Calculated properties

- Sc6ZnBi2 (P-62m), (10-10) surface, 13.5 Å film: BEEF-vdW WF 3.6 eV
- LaPdGaN (P4/nmm), neutral N vacancy, 32-atom cell: r2SCAN largest host-atom relaxation distance 0.211 Å
- Ba2SrCl6 (No. 71), (100) surface plane, film thickness 10.1 Å: HISS (remark: doubtful: it includes the strain energy of another functional's geometry) E_surf 0.3 J m⁻²
- B2 iron monoaluminide: PBEsol+DMFT largest long-lived d-shell local moment in the paramagnetic state 0.557 μB, maximum equal-time d-shell moment 1.720 μB
- IrCo4Al5 (No. 65), neutral cobalt-on-aluminum antisite defect (next to 6 Al, 6 Co and 2 Ir), supercell size: 40 atoms: PBEsol near-Fermi-level density of states (DOS, window half-width ≈ 0.4 eV) 0.540 states/eV per atom, spin polarisation near the Fermi level -11.30 %, total spin magnetic moment of the cell 2.786 μB, maximum local spin moment 1.503 μB
- CdZn6Se3Te4 (No. 8), sulfur substituting for tellurium (site 2 of 4), site fraction 1/12: r2SCAN cell length a 7.290 Å, lattice parameter b 4.209 Å, c lattice constant 24.23 Å, average bond length at the dopant site (4 nearest neighbors) 2.476 Å, ΔV/V (per-atom volumes) -1.671 %
- AgCu3 (No. 123), zinc substituting for silver, 12.5% Zn substitution: LDA near-Fermi-level density of states (DOS, window half-width ≈ 0.4 eV) 0.269 states/eV per atom
- MgBeSn2As4 (No. 82), strontium substituting for magnesium, site fraction 1/4: r2SCAN+rVV10 (remark: doubtful: it includes the strain energy of another functional's geometry) substitution energy 0.6 eV
- SrAuCuSi2 (I-4m2), (100) surface, 4.2 Å film: WC calculated electronic band gap 0.0 eV
- ordered MgSn0.5Ge0.5N2 (No. 31): DD-RSH-CAM calculated largest E_g near the Fermi energy 3.312 eV, calculated occupied-unoccupied gap 3.312 eV
- W2NCl8 (No. 2), carbon substituting for nitrogen, site fraction 1/4: r2SCAN near-Fermi-level density of states (DOS, window half-width ≈ 0.4 eV) 0.416 states/eV per atom
- Ta2TiC3 (Pmmm): PBEsol near-Fermi-level density of states (DOS, window half-width ≈ 0.4 eV) 0.310 states/eV per atom
- Ba2Au2Sn (No. 71), (010) surface plane, film thickness 9.6 Å: SevenNet-l3i5 (machine-learned potential) E_surf 0.3 J m⁻²
- ordered ScCoGe0.5Si0.5 (No. 99): MACE-MPA-0 (machine-learned potential) B_0 103 GPa
- SnGe2Se2Te (Cmc21), (100) surface, 8.7 Å film: LDA VBM depth below vacuum 4.9 eV
- CaCuBi (No. 62), (010) surface plane, film thickness 11.5 Å: HISS VBM depth below vacuum 3.8 eV
- Ge2BiSb3Se8 (No. 6): r2SCAN+rVV10 (remark: doubtful: the gap is so narrow that the bands may be inverted) effective mass of electrons 1.11 m_e
- SrRh2Zn, slab model of the (11-20) surface, roughly 11 angstroms thick, using the ordered phase's crystallographic axes: HISS WF 3.6 eV
- Ga2AlN2P (No. 44), (100) surface plane, film thickness 5.1 Å: GAM calculated E_g^dir 1.582 eV
- LaAgO (No. 129): r2SCAN average volume per atom 21 A^3/atom
- TiW7 (No. 123), vanadium substituting for titanium, site fraction 1/4: r2SCAN near-Fermi-level density of states (DOS, window half-width ≈ 0.4 eV) 0.396 states/eV per atom
- Eu2PBr (No. 166), (11-20) surface plane, film thickness 4.2 Å: HSE06 VBM depth below vacuum 3.5 eV
- HfVMnSi2 (No. 12): PBEsol magnetic moment 0.0 μB per atom
- GdSiO (C2/m): PBEsol cell length a 6.574 Å, lattice parameter b 3.798 Å, c lattice constant 8.620 Å
- CaMn2Bi2 (No. 11), (010) surface plane, film thickness 6.1 Å: HSE06 (remark: not the ground state) near-Fermi-level density of states (DOS, window half-width ≈ 0.2 eV) 0.230 states/eV per atom, spin polarisation near the Fermi level 39.79 %, maximum local spin moment 4.344 μB
- Mg3WO6 (No. 14), (001) surface plane, film thickness 11.3 Å: MS1 VBM depth below vacuum 5.9 eV
- ZrPd2Ag (No. 123), (110) surface plane, film thickness 4.8 Å: vdW-DF-cx near-Fermi-level density of states (DOS, window half-width ≈ 0.2 eV) 0.400 states/eV per atom
- PtPdSn4 (No. 123), neutral palladium self-interstitial, supercell size: 24 atoms: LAK near-Fermi-level density of states (DOS, window half-width ≈ 0.4 eV) 0.348 states/eV per atom
- In2Se, (001) film, about 9 Å thick, with Ag for the outermost In: WC calculated electronic band gap 0.0 eV
- Sc3HfCu2 (P4/mmm), (110) surface, 6.8 Å film: HSEsol+SOC calculated electronic band gap 0.0 eV
- AuAg4In7 (Amm2), neutral Ag vacancy, 24-atom cell, from the pure elements: rev-vdW-DF2 (remark: doubtful: it includes the strain energy of another functional's geometry) energy of formation 0.3 eV
- Zr2InC (No. 166): HSE06 near-Fermi-level density of states (DOS, window half-width ≈ 0.4 eV) 0.251 states/eV per atom